Formula	Symmetry	Case	Theory	Computed smallest direct gap [eV]
ordered Cd0.5Zn0.5O	P-4m2, no. 115	with the lattice vectors of MgZnO2	PBE+U	0.354